Within r2SCAN, Rh3Hf2Mg2 [R-3m, No. 166] is found to have an enthalpy of formation of -0.73 eV/atom.
Within r2SCAN+rVV10, NaZn2GaCl6 [C2/c] is found to have an enthalpy of formation of -1.41 eV/atom.
FeRh2Pt [P4/mmm] was studied in r2SCAN, where its enthalpy of formation equals -0.21 eV/atom.
Within r2SCAN, Al5Ga4Zn2 [P-1, No. 2] is found to have an enthalpy of formation of 0.09 eV/atom.
SnPaLiSe4 [Imma, No. 74] was studied in r2SCAN+rVV10, where its enthalpy of formation equals -1.17 eV/atom.
FeY [R-3m, No. 166] was studied in r2SCAN+rVV10, where its enthalpy of formation equals 0.16 eV/atom.
Within r2SCAN, ZrPt [Pm-3m] is found to have an enthalpy of formation of -0.97 eV/atom. Experimentally, ZrPt (Cmcm) has a formation enthalpy of -190 kJ/mol.
Within r2SCAN+rVV10, BiLa6P2Te3 [C2/m, No. 12] is found to have an enthalpy of formation of -1.79 eV/atom.
Mg6Ga2N [Fm-3m] was studied in r2SCAN, where its enthalpy of formation equals -0.31 eV/atom.
Ir2GdLaP2O2 [P4mm, No. 99] was studied in r2SCAN, where its enthalpy of formation equals -2.15 eV/atom.
PdLa3O [Pnma, No. 62] was studied in r2SCAN, where its enthalpy of formation equals -1.55 eV/atom.
Within r2SCAN, Sc6Zr2O [C2/m] is found to have an enthalpy of formation of -0.66 eV/atom.
Zr3GeO [Cmcm, No. 63] was studied in r2SCAN, where its enthalpy of formation equals -1.62 eV/atom.
Within r2SCAN, Pt2LaCa2 [P2_1/m, No. 11] is found to have an enthalpy of formation of -0.97 eV/atom.
Within r2SCAN, In4YBa3 [P4/mmm, No. 123] is found to have an enthalpy of formation of -0.54 eV/atom.
Cu4PdCa2As3 [P-4m2, No. 115] was studied in r2SCAN, where its enthalpy of formation equals -0.58 eV/atom.
Within r2SCAN+rVV10, RbNa2LaCl6 [R3] is found to have an enthalpy of formation of -2.42 eV/atom.
Within r2SCAN, YHTe [P-6m2, No. 187] is found to have an enthalpy of formation of -1.34 eV/atom.
Bi2Sc4O [I4/mmm, No. 139] was studied in r2SCAN, where its enthalpy of formation equals -1.36 eV/atom.
Within r2SCAN, ThBi2Ba3O9 [P-3m1, No. 164] is found to have an enthalpy of formation of -2.50 eV/atom.
Within r2SCAN, Sn2La4O [I4/mmm, No. 139] is found to have an enthalpy of formation of -1.49 eV/atom.
Within r2SCAN, Nb4Mo3Cr [P4/mmm] is found to have an enthalpy of formation of -0.04 eV/atom.
Within r2SCAN, La2Pt3CuP4 [P-4m2] is found to have an enthalpy of formation of -1.09 eV/atom.
CuTl2BrCl3 [Cmmm, No. 65] was studied in r2SCAN+U+rVV10, where its enthalpy of formation equals -0.90 eV/atom.
Ni5Ge2 [C2/c, No. 15] was studied in r2SCAN, where its enthalpy of formation equals -0.15 eV/atom.
AgSnSbTe3 [P21/m] was studied in r2SCAN+rVV10, where its enthalpy of formation equals -0.12 eV/atom.
AmRbPo2 [R-3m, No. 166] was studied in r2SCAN+rVV10, where its enthalpy of formation equals -1.18 eV/atom.
Within r2SCAN, CoPt5Bi [P4/mmm] is found to have an enthalpy of formation of -0.09 eV/atom.
VZrRbF7 [Cmcm, No. 63] was studied in r2SCAN+U, where its enthalpy of formation equals -3.58 eV/atom.
RhSr2As [P2_1/m, No. 11] was studied in r2SCAN+rVV10, where its enthalpy of formation equals -0.81 eV/atom.
Within r2SCAN, Ag2Ti [P4/nmm, No. 129] is found to have an enthalpy of formation of -0.03 eV/atom.
Within r2SCAN, Ag8Sb5As3S16 [P1, No. 1] is found to have an enthalpy of formation of -0.22 eV/atom.